{"formula": "ScPt₃Ge", "sg": "P4mm", "case": "with the lattice vectors of YPt₃Ge", "xc": "GGA-PBEsol", "density of states within about 0.2 eV of the Fermi level [states/eV per atom]": 0.385, "Young's modulus (Hill average) [GPa]": 97.36, "elastic constant C11 [GPa]": 189.1, "elastic constant C12 [GPa]": 86.64, "elastic constant C13 [GPa]": 93.13, "elastic constant C33 [GPa]": 229.2}